We ran r2SCAN on r2SCAN+rVV10 geometries on a Cl atom (in Cl3Sn; bonded to Sn; accepting an H bond from O; one of 3 alike) of reacted SnCl4 (split into Cl3Sn (on Si) and Cl (on Si)) on Si(100)-(2×1), with one OH and one H on each dimer, and every OH on the same side of the row (coverage 0.85 per nm²) (remark: the surface is metastable, as it has a lower form; other products may be lower) and found that its Bader charge of Cl (ground state) is -0.56 e, its Bader charge of Cl (with the core hole, counting its charge) is 0.09 e, its adsorbate's gain of Bader electrons with the core hole (which overstates the charge transfer) is 0.32 and its range of the initial-state Cl 2p3/2 shifts over the like atoms (highest less lowest) is 0.11 eV.

When a Cl atom (in ClF; bonded to F, and to O of the surface) of reacted ClF3 (split into ClF2 (on In and O) and F (on In)) on pristine bixbyite-type In₂O₃(111) (adsorbate coverage of 0.56 per nm²) is calculated with r2SCAN on r2SCAN+rVV10 geometries (remark: other products may be lower; less sure, as electrons probably drifted into a level that the hole pulls down), the Bader charge of Cl (with the core hole, counting its charge) is 1.06 e and the adsorbate's gain of Bader electrons with the core hole (which overstates the charge transfer) is 0.92.

When Cl_S at the ISF on the (111) plane in zinc sulfide (space group No. 216) (net charge +1 e) is calculated with DFT (r2SCAN), the Bader charge of Cl (on the site nearest the fault plane) is -0.67 e, the distance from Cl to its nearest atom (on the site nearest the fault plane) is 2.568 Å, the Bader charge of Cl (far from the fault) is -0.66 e and the distance from Cl to its nearest atom (far from the fault) is 2.566 Å.

When a Cl atom (bonded to W, and to Cu of the surface; one of 2 alike) of intact adsorbed WCl5 on clean Cu(111) (adsorbate coverage of 1.14 per nm²) is calculated with r2SCAN on r2SCAN+rVV10 geometries (remark: may be in another magnetic state), the Bader charge of Cl (ground state) is -0.53 e, the Bader charge of Cl (with the core hole, counting its charge) is -0.02 e and the adsorbate's gain of Bader electrons with the core hole (which overstates the charge transfer) is 0.79.

When a Cl atom (bonded to Hf, and to Al of the surface; one of 3 alike) of intact adsorbed HfCl4 on clean (11̄02)-oriented α-Al₂O₃ surface (adsorbate coverage of 0.82 per nm²) is calculated with r2SCAN on r2SCAN+rVV10 geometries, the Bader charge of Cl (ground state) is -0.70 e, the Bader charge of Cl (with the core hole, counting its charge) is 0.02 e, the adsorbate's gain of Bader electrons with the core hole (which overstates the charge transfer) is 0.18 and the range of the initial-state Cl 2p3/2 shifts over the like atoms (highest less lowest) is 0.25 eV.

We ran r2SCAN on r2SCAN+rVV10 geometries on a Cl atom (in Cl4Si2; bonded to Si) of reacted Si2Cl6 (split into Cl4Si2 (on N and Si) and 2 × Cl (on Si)) on β-Si₃N₄ (0001) surface without adsorbates (adsorbate coverage of 0.67 per nm²) (remark: the surface is metastable, as it has a lower form; other products may be lower) and found that its Bader charge of Cl (ground state) is -0.71 e, its Bader charge of Cl (with the core hole, counting its charge) is 0.02 e and its adsorbate's gain of Bader electrons with the core hole (which overstates the charge transfer) is 0.28.

We ran r2SCAN on r2SCAN+rVV10 geometries on a Cl atom (bonded to Si of the surface) of reacted WOCl4 (split into Cl2OW (on Co and Si), Cl (on Si) and Cl (on Co and Si)) on bare CoSi2(111), ending in a Si-Co-Si trilayer (coverage 0.91 per nm²) (remark: other products may be lower) and found that its Bader charge of Cl (ground state) is -0.74 e, its Bader charge of Cl (with the core hole, counting its charge) is -0.04 e and its adsorbate's gain of Bader electrons with the core hole (which overstates the charge transfer) is 0.49.

When a Cl atom (bonded to Si; one of 2 alike) of intact adsorbed SiCl2 on Ru(0001) with 1 ML of H in fcc sites (adsorbate coverage of 0.99 per nm²) is calculated with r2SCAN on r2SCAN+rVV10 geometries (remark: a bond of the surface opens), the Bader charge of Cl (ground state) is -0.73 e, the Bader charge of Cl (with the core hole, counting its charge) is -0.05 e, the adsorbate's gain of Bader electrons with the core hole (which overstates the charge transfer) is 0.66 and the range of the initial-state Cl 2p3/2 shifts over the like atoms (highest less lowest) is 0.18 eV.

We ran r2SCAN on r2SCAN+rVV10 geometries on a Cl atom (in Cl3Ti; bonded to Ti; accepting an H bond from O; one of 3 alike) of the adsorbed product of the step O-H* + TiCl4 → O-TiCl3* + HCl on Si₀.₅Ge₀.₅(100) passivated with OH on the Si end and H on the Ge end of every dimer, switching sides from one dimer to the next in the row (adsorbate coverage of 0.82 per nm²) (remark: one random arrangement of the alloy; the product may have lower forms; less sure, as electrons probably drifted into a level that the hole pulls down) and found that its Bader charge of Cl (with the core hole, counting its charge) is 0.08 e and its adsorbate's gain of Bader electrons with the core hole (which overstates the charge transfer) is 0.30.

We ran r2SCAN on r2SCAN+rVV10 geometries on a Cl atom (bonded to Al) of intact adsorbed AlCl3 on AlN(0001), with three F for every four top Al atoms (coverage 1.00 per nm²) (remark: the slab has an unscreened polarization field; partly dissociated, with a bond stretched by over 18%; at best metastable, as a reacted form is lower; a bond of the surface opens) and found that its Bader charge of Cl (ground state) is -0.75 e, its Bader charge of Cl (with the core hole, counting its charge) is 0.08 e and its adsorbate's gain of Bader electrons with the core hole (which overstates the charge transfer) is 0.12.

When a Cl atom (bonded to W) of intact adsorbed WCl5 on clean Ir(111) (adsorbate coverage of 0.98 per nm²) is calculated with r2SCAN on r2SCAN+rVV10 geometries (remark: a charge-transfer final state, so the main line may lie higher), the Bader charge of Cl (with the core hole, counting its charge) is 0.04 e and the adsorbate's gain of Bader electrons with the core hole (which overstates the charge transfer) is 0.89.

When a Cl atom (bonded to W, and to Ni of the surface) of intact adsorbed WCl6 on bare NiAl(110) (coverage 1.08 per nm²) is calculated with r2SCAN on r2SCAN+rVV10 geometries (remark: partly dissociated, with a bond stretched by over 18%; may be in another magnetic state; at best metastable, as a reacted form is lower), the Bader charge of Cl (ground state) is -0.50 e, the Bader charge of Cl (with the core hole, counting its charge) is -0.04 e and the adsorbate's gain of Bader electrons with the core hole (which overstates the charge transfer) is 0.72.

We ran r2SCAN on r2SCAN+rVV10 geometries on a Cl atom (bonded to Ta, and to Co of the surface; one of 2 alike) of intact adsorbed TaCl5 on clean Co(0001) (adsorbate coverage of 1.19 per nm²) and found that its Bader charge of Cl (ground state) is -0.55 e, its Bader charge of Cl (with the core hole, counting its charge) is -0.03 e and its adsorbate's gain of Bader electrons with the core hole (which overstates the charge transfer) is 0.71.